Simulation summary

[DD-r2SCAN] wurtzite BeO (P63mc), interstitial W, in the lowest form on its migration path (remark: a rival form or path lies close; the supercell may bias an open shell's anisotropy; not checked against measurements): lowest principal value of the elastic dipole (positive if it expands the crystal) (charge +2, Fermi level at the valence band top) = 25.5 eV, middle principal value of the elastic dipole (positive if it expands the crystal) (charge +2, Fermi level at the valence band top) = 35.2 eV, highest principal value of the elastic dipole (positive if it expands the crystal) (charge +2, Fermi level at the valence band top) = 37.8 eV